Simulation summary

| formula | symmetry | theory | conduction-band effective mass at 7° from the a axis [m0] | electron effective mass m_e* (22° off the b-axis) [m0] | electron effective mass m_e* at 5° from the (001) normal [m0] |
|---|---|---|---|---|---|
| Sr8Ga16S31 | #1 | r2SCAN | 1.4 | 8.4 | 39 |